DFT results

Calculations on orthorhombic Pd3 Ru2 Sb5 [Pnma] with r2SCAN+rVV10 yield a formation energy of -0.33 eV per atom.
Calculations on monoclinic O5 Si1 Sn2 Zn1 [P2<sub>1</sub>] with r2SCAN+rVV10 yield a density of 4.97 g/cm³, an energy above competing phases of 173 meV/atom and a cohesive energy of 4.95 eV/atom.
With r²SCAN, we obtain for A15 Nb3Sn [Pm-3n] (remark: the magnetic order is undecided) a net magnetic moment of 0.13 μB per atom.
Calculations on Mg2Be2ON2 [R-3m] with GW (G0W0 from r2SCAN) yield a calculated band gap of 6.49 eV.
With r²SCAN, we obtain for tetragonal Ge2 Sc1 V2 Y1 [I4mm] a density of 5.49 g/cm³, an energy above competing phases of 35 meV/atom, a cohesive energy of 4.89 eV/atom and a states at Fermi level of 0.39 per eV per atom.
With HSE, we obtain for rhombohedral Fe2 Mn1 Ni6 O16 Si3 [R3m] a volume of 9.7 Å³ per atom.
Calculations on Ag5Au3Si2 [Pmma] with r²SCAN yield a density of 10.97 g/cm³, an energy above competing phases of 26 meV/atom, a cohesive energy of 3.42 eV/atom and a states at Fermi level of 0.22 per eV per atom.
Calculations on orthorhombic Ga1 O12 Sb1 Ti4 [P2<sub>1</sub>2<sub>1</sub>2] with r2SCANh yield a calculated band gap of 3.82 eV.
With r²SCAN, we obtain for LaY2GaO6 [Ibca] a formation energy of -3.26 eV per atom.
With r²SCAN, we obtain for CaZnSn2 [R-3m] a density of 5.29 g/cm³, an energy above competing phases of 69 meV/atom, a cohesive energy of 2.89 eV/atom and a states at Fermi level of 0.16 per eV per atom.
Calculations on tetragonal N12 Na1 Sr5 Ti4 V2 [P4mm] (double counting: fixed, bands: pbesol, kelvin: 600) with PBEsol+DMFT at 600 K with a fixed double counting, paramagnetic yield a paramagnet's gap by DMFT of 0.0 eV, a mass enhancement by DMFT of 1.29, an electronic heat capacity coefficient γ by DMFT, per formula unit of 8.0 mJ/(mol K²), a paramagnet's largest lasting local moment along one axis by DMFT of 0.26 μB and a largest instantaneous local moment along one axis by DMFT of 1.64 μB.
With r²SCAN, we obtain for monoclinic Ag1 Au1 Cu1 Na1 S2 [C2/m] a formation energy of -0.49 eV per atom.
Calculations on tetragonal Pt1 Se4 W1 [P4<sub>2</sub>/mcm] with r2SCAN+rVV10 yield a density of 6.61 g/cm³, an energy above competing phases of 259 meV/atom and a cohesive energy of 4.49 eV/atom.
With r²SCAN, we obtain for the (10-14) surface of rhombohedral Hf4 N3 [R3m] a surface energy of 2.05 J/m².
With r²SCAN, we obtain for tetragonal Fe1 Rb1 Te2 [I-4m2] a calculated band gap of 0.31 eV.
Calculations on monoclinic Ag2 Cu3 O4 [C2/m] with r2SCAN+U yield a formation energy of -0.53 eV per atom.
Calculations on orthorhombic Ga1 O2 Sc1 [Cmcm] with r²SCAN yield a density of 4.55 g/cm³, an energy above competing phases of 260 meV/atom, a cohesive energy of 5.73 eV/atom and a states at Fermi level of 0.10 per eV per atom.
With r2SCAN+rVV10, we obtain for monoclinic Cd1 I2 O1 [P2<sub>1</sub>/c] a calculated least direct gap of 2.65 eV.
Calculations on monoclinic O6 Si1 W2 [P2<sub>1</sub>/c] with r²SCAN yield a density of 7.82 g/cm³, an energy above competing phases of 80 meV/atom, a cohesive energy of 6.51 eV/atom and a states at Fermi level of 0.06 per eV per atom.
Calculations on monoclinic Te5 Ti4 [C2/c] with r2SCAN+rVV10 yield a formation energy of -0.85 eV per atom.
Calculations on TiV [Pm-3m] with r²SCAN yield a volume of 16.2 Å³ per atom.
With diffusion Monte Carlo on cohesion (with LDA's fixed nodes, against r2SCAN), we obtain for B4N4Se3 [P2] a correction by diffusion Monte Carlo to the cohesive energy of -0.03 eV per atom.
With r²SCAN, we obtain for monoclinic La2 Mg3 N4 [C2/m] a density of 4.72 g/cm³, an energy above competing phases of 200 meV/atom and a cohesive energy of 4.56 eV/atom.
Experimentally, Li1 O2 Ti1 (Fm-3m) has a density of 3.8 g/cm³ (powder, cubic, disordered Li and Ti). With r²SCAN, we obtain for orthorhombic Li1 O2 Ti1 [Pmc2<sub>1</sub>] a density of 3.97 g/cm³, an energy above competing phases of 32 meV/atom, a cohesive energy of 5.83 eV/atom and a states at Fermi level of 0.09 per eV per atom.